HfZr2N3 (hafnium zirconium nitride) (space group #12) was studied in DFT (PBEsol), where its DOS within ~0.4 eV of E_F equals 0.315 states/eV per atom.
IrPdSi2 (iridium palladium silicide) (space group #31) was studied in DFT (PBEsol), where its DOS within ~0.4 eV of E_F equals 0.191 states/eV per atom.
Within revPBE, HfVTi2Si8 (hafnium vanadium titanium silicide) (space group #8) is found to have a DOS within ~0.4 eV of E_F of 0.386 states/eV per atom.
TiMoSe4 (titanium molybdenum selenide) (space group #187) was studied in r²SCAN+rVV10, where its DOS within ~0.4 eV of E_F equals 0.220 states/eV per atom.
The Al_Ge defect in W3Ge2Si4 (space group #139) (25% Al substitution) was studied in r²SCAN+rVV10 (remark: doubtful), where its DOS within ~0.4 eV of E_F equals 0.195 states/eV per atom.
Within SCAN, ordered TaAs0.5P0.5 (space group #44) is found to have a DOS within ~0.4 eV of E_F of 0.175 states/eV per atom.
TiNbRu2 (space group P4/mmm) was studied in r2SCAN meta-GGA (remark: doubtful), where its DOS within ~0.4 eV of E_F equals 0.760 states/eV per atom.
The As_Si defect in CaPd2Si2 (calcium palladium silicide) (space group #139) (substitution level 1/10) was studied in SCAN, where its DOS within ~0.4 eV of E_F equals 0.473 states/eV per atom.
The Se_i⁰ defect in Ti2ZrSSe5 (space group #156) (36-atom supercell) was studied in GFN1-xTB (tight binding), where its DOS within ~0.4 eV of E_F equals 0.903 states/eV per atom.
Within rSCAN, TaSiC2 (space group #156) is found to have a DOS within ~0.4 eV of E_F of 0.223 states/eV per atom.
RuIr6 (space group C2/m) was studied in DFT (PBEsol), where its DOS within ~0.4 eV of E_F equals 0.906 states/eV per atom.
Within rev-vdW-DF2, the Sb_S defect in NbWS2Se2 (space group #187) (substitution level 1/8) is found to have a DOS within ~0.4 eV of E_F of 0.401 states/eV per atom.
Within PBE+D3(BJ), the V_S⁰ defect (next to 3 Ta) in TaWS4 (tantalum tungsten sulfide) (space group #187) (24-atom supercell) (remark: doubtful) is found to have a DOS within ~0.4 eV of E_F of 0.249 states/eV per atom.
Within DFT (PBE), the Y-Pt-Zn compound Y2PtZn (space group #123) is found to have a DOS within ~0.4 eV of E_F of 0.622 states/eV per atom.
The P_As defect in MoAs (molybdenum arsenide) (space group #194) (25% P substitution) was studied in DFT (PBE), where its DOS within ~0.4 eV of E_F equals 0.488 states/eV per atom.
YCoGa5 (space group P4/mmm) was studied in WC, where its DOS within ~0.4 eV of E_F equals 0.341 states/eV per atom.
The V_Cd⁰ defect in Rh-Cd-Sn compound Rh2CdSn (space group #225) (32-atom supercell) was studied in WC (remark: doubtful), where its DOS within ~0.4 eV of E_F equals 0.410 states/eV per atom.
YCo2B2 (yttrium cobalt boride) (space group #139) was studied in DFT-LDA, where its DOS within ~0.4 eV of E_F equals 0.381 states/eV per atom.
Within WC, RuPdSi4 (ruthenium palladium silicide) (space group #166) (remark: doubtful) is found to have a DOS within ~0.4 eV of E_F of 0.352 states/eV per atom.
Mo2Si3C5 (space group #160) was studied in DFT (PBE), where its DOS within ~0.4 eV of E_F equals 0.351 states/eV per atom.
The V_Cu⁰ defect in Sn3CuO4 (tin copper oxide) (space group #99) (32-atom supercell) was studied in PBE+D3(BJ), where its DOS within ~0.4 eV of E_F equals 0.229 states/eV per atom.
Within DFT (PBEsol), EuIn2As2 (europium indium arsenide) (space group #194) (remark: doubtful) is found to have a DOS within ~0.4 eV of E_F of 0.630 states/eV per atom and a degree of spin polarisation around E_F of 76.26 %.
The Au_Ni defect in Co3NiSi4 (cobalt nickel silicide) (space group #146) (substitution level 1/4) was studied in DFT (PBE), where its DOS within ~0.4 eV of E_F equals 0.381 states/eV per atom.
CaF2-type CoSi2 was studied in rSCAN, where its DOS within ~0.4 eV of E_F equals 0.329 states/eV per atom.
Within DFT (PBEsol), Cd substituting for In in hcp In (space group P63/mmc) (4.17% Cd) is found to have a DOS within ~0.4 eV of E_F of 0.472 states/eV per atom.
Within DFT (PBE), NbMoPt4Si6 (niobium molybdenum platinum silicide) (space group #6) is found to have a DOS within ~0.4 eV of E_F of 0.228 states/eV per atom.
Within r²SCAN+rVV10, PtNi3Si4 (space group Pmc21) is found to have a DOS within ~0.4 eV of E_F of 0.247 states/eV per atom.
HfZr4C2N3 (space group #8) was studied in PW91, where its DOS within ~0.4 eV of E_F equals 0.253 states/eV per atom.
The Mo_V defect in VNb2CN2 (space group #187) (substitution level 1/4) was studied in DFT (PBEsol), where its DOS within ~0.4 eV of E_F equals 0.324 states/eV per atom.
B substituting for C in Sn2CGe (space group Pmn21) (1 in 8) was studied in DFT (PBE), where its DOS within ~0.4 eV of E_F equals 0.077 states/eV per atom.
Within DFT (PBE), Pb3Si5 (lead silicide) (space group #25) is found to have a DOS within ~0.4 eV of E_F of 0.252 states/eV per atom.
The Pt_Pd defect in Pd-Au-In compound PdAu2In3 (space group #65) (substitution level 1/6) was studied in r2SCAN meta-GGA, where its DOS within ~0.4 eV of E_F equals 0.348 states/eV per atom.